Computed values

When Cl6 Li1 Rb1 Sn1 in P312 (-0.8% biaxial strain in the (0001) plane) is calculated with PET-OMat-S+D3(BJ) (machine-learned potential), the strain energy is 0.340 meV per atom and the mean in-plane normal stress in the tension-positive convention is -0.243 GPa. We ran r²SCAN+D3(BJ)-ATM on Nb1 P1 Sb1 W1 in Imm2 and found that its mean atomic volume is 17.7 Å³ per atom. We ran DFT-r2SCAN on Ag1 In1 Ni1 in F-43m and found that its λe-ph is 0.285 and its electron mean free path at 300 K is 15.30 nm. We ran DFT-PBEsol on As1 Ga3 In1 Sb3 in Pmm2 (-0.75% uniaxial strain along [100]) and found that its mean atomic volume is 28.3 Å³ per atom. We ran optPBE-vdW on Pd2 Ti1 Zn1 in I4/mmm and found that its average DOS within approximately ±0.4 eV of the Fermi level is 0.833 states/eV per atom. When Au1 In1 Pd2 in P4/mmm is calculated with DFT-r2SCAN (remark: without LO-TO splitting), the highest-frequency Γ mode without LO–TO splitting is 179 cm-1. We ran MS2 on RhPdZnAl in P4mm (+3% uniaxial strain along [110]) and found that its computed VBM–CBM gap is 0.00 eV. When hcp Fe (+0.75% biaxial strain in the (11-20) plane) is calculated with DFT-r2SCAN, the perpendicular strain ε⊥ along the (11-20) normal is -0.448 %. When Al4 As1 P1 Sb2 in Amm2 is calculated with DFT-PBEsol, the K0 is 64 GPa. When RbK4AuP2 in R-3m is calculated with DFT-PBEsol (remark: doubtful), the hole eff. mass (directional harmonic avg.) is 1.535 m₀. We ran r²SCAN+SOC on C2 Hf1 V2 in R-3m and found that its formation energy from the elements is -0.69 eV per atom. When Ag1 Al3 Y4 in I4/mmm is calculated with r²SCAN-L, the average DOS within approximately ±0.2 eV of the Fermi level is 0.558 states/eV per atom.